DFT results

* a-InGaZnO$_{4}$ (low density, 4.75 g/cc), In atom (neighbours O at 2.10, 2.12, 2.13, 2.14 and 2.30 Å; H at 2.18 Å; nearest metal Zn at 2.85 Å; 2.18 Å from the defect) at an O vacancy holding two H (charge +1; as H2; the missing O was bonded to 2 In, 1 Ga and 1 Zn; nearest metals Zn at 2.2 Å, Ga at 2.3 Å, In at 2.6 Å, In at 2.6 Å and Ga at 3.2 Å): r²SCAN (remark: not checked against measurements; a learned potential made the glass; this method's Ga and In couplings were 30 to 70% too small in two measured radicals; the isotropic part lacks core polarization; this form is never the stable one in HSE06) ¹¹⁵In isotropic hyperfine coupling constant 468 MHz, smallest-magnitude principal value of the ¹¹⁵In hyperfine tensor 445 MHz, intermediate-magnitude principal value of the ¹¹⁵In hyperfine tensor 448 MHz, A$_{max}$(¹¹⁵In) (hyperfine principal value of largest magnitude) 511 MHz
* layered hexagonal (held flat) GaN with Gd on 16.7% of the cation sites, clamped to the wurtzite phase's (0001) plane at +3% biaxial strain, one quasi-random Ga40Gd8N48 cell: r²SCAN+rVV10 average Bader charge of Ga 1.66 e, average Bader charge of Gd 1.91 e, average Bader charge of N -1.70 e
* amorphous In-Ga-Zn oxide (In:Ga:Zn = 3:1:1), In atom (bonded to 5 O and 1 H; to 6 O without the defect; 1.98 Å from the defect) at an O vacancy holding one H (charge +1; as H on metal; the missing O was bonded to 3 In; nearest metals In at 2.0 Å, In at 2.1 Å, In at 2.2 Å, In at 3.2 Å and Ga at 3.6 Å): r²SCAN (remark: not checked against measurements; a learned potential made the glass; without the cell's charged background, about 0.2 eV higher per unit of positive charge; with the core hole its sign may differ) In 1s XPS binding energy shift (initial-state approximation) referenced to the mean of all In sites in the defect-free film 0.17 eV, In 1s binding energy shift in the initial-state approximation, relative to the same atom without the defect 0.58 eV
* Hf$_{0.5}$Zr$_{0.5}$O$_{2}$ in space group Pca2₁ (No. 29), (111) film at -1% biaxial strain, one quasi-random Hf16Zr16O64 cell, uniform polarization reversal with oxygen crossing the cation planes, through Pbcm: DFT-LDA (remark: not checked against measurements) ferroelectric switching energy barrier 145.1 meV per formula unit, c-axis spontaneous polarization, half the polarization change on switching 65.8 μC/cm²
* baddeleyite-type HfO$_{2}$, hafnium-site sodium (Na$_{Hf}$), charge -3, no free-carrier scattering, 1e20 defects/cm³, 300 K, relaxation-time approximation: HSE06 (partly with r²SCAN force constants) + T-matrix and Boltzmann transport (remark: the same calculation in r2SCAN missed its lab check on dopants that give free carriers; the defect's scattering is probably a little low; the host's anharmonic force constants fit less well than usual) 50% accumulation frequency of the lattice thermal conductivity 2.1 THz, phonon mean free path at 50% cumulative thermal conductivity 38 nm
* alpha-quartz SiO$_{2}$ (space group P3$_{2}$21, No. 154), vacancy–zirconium defect pair (V$_{O}$–Zr$_{Si}$), charge +1, spin 1/2, about C1 symmetry, nucleus: Si with 3 O at 1.58 to 1.59 Å, with the most spin: PBEsol on HSE06 geometries (remark: this charge is never the stable one) Voronoi spin population of the atom 0.423 electrons
* clean (0001) surface of ruthenium, band of the skeletal bend at CH bonded to two C and Ru (mixed with the skeletal bend at C bonded to two C and N; 2 modes per cell) at the reacting site after the step aniline → NHPh* + H* (aniline dissociates at a bond to H), 1.0 nm² cell: r²SCAN+rVV10 (remark: such values missed their lab check in r2SCAN+rVV10; the product may have lower forms) harmonic vibrational frequency of the band's lowest mode 552 cm-1, harmonic wave number of the uppermost mode in the band 574 cm-1
* the gas-phase reaction MoCl4(PMe3)2 + SiH4 → MoHCl3(PMe3)2 + SiH3Cl: ωB97M(2)//PBE0-D3(BJ) (remark: not checked against measurements; oxidative addition wasn't searched) H$_{TS}$ − ΣH(separated reactants) at 298 K, one step 145.2 kJ mol⁻¹
* two H trapped at one O vacancy in amorphous In–Ga–Zn–O with an In:Ga:Zn cation ratio of 4:1:1: HSE06 (relaxed in HSE06) (remark: a learned potential made the glass; not checked against measurements; in r2SCAN it would probably ionise first at some sites) standard deviation among sites of the lowest barrier to a single H jump between cations, q = 0 0.30 eV
* Re$_{3}$As$_{7}$ (space group Im$\bar{3}$m, No. 229), r2SCAN structure: LAK + Boltzmann transport with a constant mean free path (remark: the same calculation in r2SCAN missed its lab check; the mean Hall coefficient's sign depends on the scattering that is assumed) ordinary Hall effect (OHE) coefficient at 295 K (weak field, negative for electrons) 10.7 ×10⁻¹⁰ m³/C
* cubic SiC (3C, F-43m) with 6.25% of the silicon atoms replaced by tin (3.0×10²¹ cm⁻³), periodic array of neutral dopants, at the undoped r2SCAN lattice, no spin-orbit coupling: TASK on r²SCAN geometries (remark: not checked against measurements) calculated bandgap of the undoped material 1.990 eV, calculated doped-supercell band gap (filled to empty bands, sampled k-points) 1.999 eV
* tetragonal GeO$_{2}$, vacancy–silicon defect pair (V$_{Ge}$–Si$_{Ge}$), charge -4, C1 but nearly Cs symmetry: r²SCAN minimum Si-O bond distance at the defect site 1.655 Å, net spin magnetic moment 0 μ_B
* gas-phase GeH$_{2}$(NH$_{2}$)$_{2}$ fragmentation yielding GeH$_{2}$(NH$_{2}$) and NH$_{2}$: r²SCAN-D4//ωB97X-D3(BJ) (remark: not checked against measurements) ΔE$_{diss}$(0 K) 3.32 eV
* amorphous In-Ga-Zn oxide (In:Ga:Zn = 3:2:1), O atom (bonded to 1 In, 1 Ga and 2 Zn; to 1 In, 1 Ga and 1 Zn without the defect; 2.77 Å from the defect) at interstitial H (charge -1; as a hydroxyl; nearest metals Zn at 2.3 Å, Ga at 2.5 Å, In at 2.7 Å, In at 2.7 Å and In at 2.7 Å): r²SCAN (remark: such values missed their lab check; a learned potential made the glass; it may ionize in a larger cell; metals trap two of the electrons, and in HSE06 such forms are almost never as stable as charge +1; includes a lasting rearrangement of the glass) ¹⁷O quadrupole coupling C_Q (eQV_zz/h) 2.94 MHz, electric field gradient asymmetry parameter 0.46
* amorphous Al2O3 with 7.2 F per nm², reaction F* + HfCl4 → Cl* + HfFCl3, 1.11 nm² cell: rev-vdW-DF2//r²SCAN+rVV10 (remark: not checked against measurements; one patch of a glass that a learned potential made; other bonds change too; the slab has a lower form) adsorbed-product state energy with respect to the isolated reactants -1.30 eV, energy of the separated products relative to the separated reactants 0.02 eV, by-product desorption energy 1.32 eV
* zinc-blende SiGe, germanium vacancy (V$_{Ge}$), an ordered alloy, charge -2, spin 1, about D2d symmetry, nucleus: Ge with 4 Si at 2.40 to 2.43 Å, 2.43 Å from the atom with the most spin, mean of 8 alike: r²SCAN on HSE06 geometries (remark: a lower, rearranged state exists; the state is in doubt; the isotropic part lacks core polarization) isotropic hyperfine coupling A$_{iso}$ of the ⁷³Ge nucleus -2.07 MHz, anisotropic ⁷³Ge hyperfine coupling constant b (A∥ = a + 2b) -0.51 MHz
* Th at the coincidence interface of Ir(111) with Ti(0001), one solute atom per 1.02 nm², matched at 16:13 surface cells, rotated by 13.9°, Ti strained by 2.7% and 2.7%: RPBE (remark: the same calculation in r2SCAN missed its lab check; an idealized interface, with no sites tried inside the Ti; the interface's composition is only metastable; a lower structure may exist; the conductor would break within itself first) Rice-Wang strengthening energy per solute atom (positive = strengthening, negative = embrittling), solute remaining on the Ir surface -3.07 eV
* a free-standing (111) film of 2 cation layers cut from cubic (fluorite, Fm-3m) CeO2, bare: PBEsol on r²SCAN+rVV10 geometries (remark: not checked against measurements) surface energy γ (mean of both faces) 0.82 J/m2, energy relative to the bulk cubic (fluorite, Fm-3m) phase 655.5 meV per cation, absolute value of the vacuum-level discontinuity across the film 0.00 eV
* gaseous SiClBrI⁺, singlet, cation of: bromochloroiodosilyl radical: ωB97X-D3(BJ) Hirshfeld atomic charge of Si 0.47 e, Hirshfeld atomic charge of Cl 0.09 e, Hirshfeld atomic charge of Br 0.16 e, Hirshfeld atomic charge of I 0.28 e
* gaseous WOCl4(NCMe), NCMe: acetonitrile: PBE0-D3(BJ) W-O bond distance, center to ligand 1.667 Å, W-Cl bond distance, center to ligand 2.304 Å, W-N bond distance, center to ligand 2.398 Å, IAO net atomic charge on the central tungsten atom 1.54 e, Bader partial charge on the W centre 2.74 e
* SiH(OSiH$_{3}$)$_{2}$–OSiH$_{3}$ + F⁻ reaction in water (Si–O cleavage, cluster model of HSQ), 3 further explicit waters, etchant at 1 mol/L, associative path: ωB97M-V/SMD//B3LYP-D4 (remark: this method missed its lab check) Gibbs free energy of the reactant complex relative to the separated reactants at 25 °C 40.6 kJ mol⁻¹, ΔG(separated reactants → intermediate adduct) at 25 °C 28.4 kJ mol⁻¹, ΔG$_{TS2}$ relative to the free reactants (Si-O breaking, T = 25 °C) 67.3 kJ mol⁻¹, ΔG$_{PC}$ relative to isolated reactants (T = 25 °C) 36.2 kJ mol⁻¹
* Pd$_{5}$ZnP (space group P4/mmm, No. 123), r2SCAN structure: HSE06 + Boltzmann transport with a constant mean free path (remark: the same calculation in r2SCAN missed its lab check) ordinary R$_{H}$ (B ∥ a, B → 0, 295 K) 3.92 ×10⁻¹⁰ m³/C, initial slope dρ_H/dB of the ordinary Hall resistivity at 295 K for B ∥ c (negative if electron-like) -0.639 ×10⁻¹⁰ m³/C, orientation-averaged normal Hall coefficient at 295 K (low field, negative for n-type conduction) 2.40 ×10⁻¹⁰ m³/C
* amorphous HfO2 on amorphous SiO2, Si atom (bonded to 4 O at 1.58 to 1.77 Å; 2.4 Å from the defect's centre; 5.3 Å into the amorphous SiO2 from the interface) at interstitial H (charge +1; 5.7 Å into the amorphous SiO2 from the interface) in a stack: HSE06 ΔSCF (remark: atoms' shifts narrowly missed their lab check; one small model of the interface; the frozen core made Si's shifts 12% too large in test molecules) silicon 2p binding energy minus its average over the interior of the amorphous SiO$_{2}$ lacking the defect 1.72 eV
* clean TiN(100) surface, C atom (bonded to H and 2 C; one of 3 alike) of intact adsorbed (benzene)(1,3-cyclohexadiene)ruthenium, coverage 0.86 per nm²: PBEsol ΔSCF on r²SCAN+rVV10 geometries (remark: not checked against measurements; partly dissociated, with a bond stretched by over 18%) core-level C 1s binding-energy shift (relative to C bonded to H, 2 C and Ru in gaseous Ru(C6H6)(chd), 1.42, 1.42 and 2.21 Å from its heavy neighbours, after adding the adsorbate-free surface's work function) -3.06 eV
* Cu interstitial in amorphous SiOCN with an H content of 11%, charge 0, mean over cells: r²SCAN+rVV10 on r²SCAN geometries (remark: not checked against measurements; the glass is a bond-switching model) barrier for 10 Å migration out of its deepest site 1.76 eV
* β-Si3N4(0001) with 6.0 OH and 6.0 NH per nm², etch step (*N)2(*NH)Si(OH) + HCl(g) → (*N)(*NH)SiCl(OH) + *NH (HCl breaking the Si-N back bond (to *N)), 1.50 nm² cell: HSE06-D3(BJ)//r²SCAN+rVV10 with a ωB97M-V cluster correction (remark: r2SCAN+rVV10 missed its lab check on barriers; the surface is metastable, as it has a lower form) activation energy E$_{a}$ with respect to the adsorbed reactant state 3.11 eV, ΔE$_{TS}$ vs. isolated reactants 2.77 eV, reverse activation barrier measured from an intermediate state 2.54 eV
* metathesis reaction NbBr$_{5}$ + Al(C$_{2}$H$_{5}$)$_{3}$ → Nb(C$_{2}$H$_{5}$)Br$_{4}$ + Al(C$_{2}$H$_{5}$)$_{2}$Br in the gas phase: ωB97X-D3(BJ) Nb-C bond length in the first product (bond formed by the reaction) 2.14 Å, Nb–C Mayer bond order in the first product (new bond) 1.10, first product's Hirshfeld charge on niobium 0.65 e, interatomic distance R(Al-Br) of the newly created bond in the second product 2.27 Å, Mayer bond order of the new Al-Br bond in the second product 1.12, Hirshfeld charge on Al in the second product 0.54 e
* an isolated pair of neutral Al and Pt atoms, lowest electronic state found, classical scattering by the repulsive part of the potential, Pt striking Al at rest, by laboratory energy: scalar-relativistic r²SCAN (remark: not checked against measurements) S$_{n}$ at 823 eV 680 eV Å², S$_{n}$ at 2469 eV 1270 eV Å², S$_{n}$ at 8230 eV 2210 eV Å², S$_{n}$ at 24691 eV 3360 eV Å²
* a-GaZnO (Ga:Zn = 5:1), O atom (bonded to 3 Ga; 3.03 Å from the defect) at interstitial H (charge -1; as a hydroxyl; nearest metals Ga at 2.6 Å, Zn at 2.7 Å, Ga at 3.1 Å, Ga at 3.2 Å and Ga at 3.3 Å): HSE06 on r²SCAN geometries (remark: such values missed their lab check; a learned potential made the glass; metals trap two of the electrons, and in HSE06 such forms are almost never as stable as charge +1; includes a lasting rearrangement of the glass) ¹⁷O quadrupole coupling C_Q (eQV_zz/h) 4.58 MHz
* Cu$_{3}$Pt (space group Pm$\bar{3}$m, No. 221), complex stacking fault lying in the (111) plane, with a shift of 1/6[11-2]: PBEsol on r²SCAN geometries (remark: the same calculation in r2SCAN missed its lab check) fault energy per unit area 120 mJ/m²
* Co cluster with 5 atoms on Cu(100), lowest heaped or upright form: r²SCAN+rVV10 shortest Co-Co bond length in the cluster 2.34 Å, nearest-neighbor distance to a surface Cu atom 2.41 Å, total Bader charge of the cluster 0.41 e, net spin magnetization of the cluster by Hirshfeld partitioning 10.0 μ_B, binding energy of the cluster to the surface, relative to the free cluster in the same frozen geometry (positive if bound) 8.81 eV
* the reaction Ti(N(CH3)2)2Cl2* + AlCl3* → Ti(N(CH3)2)2Cl* + AlCl4* on Al-terminated Al3Ti(110): optB88-vdW//rev-vdW-DF2 (remark: this method puts whole depositions too far uphill) ΔE$_{rxn}$ (species adsorbed separately) 0.49 eV